L10 NiPd (P4/mmm, tetragonal)
functional: PET-OMat-S (machine-learned potential)
cell volume per atom: 13.2 A^3/atom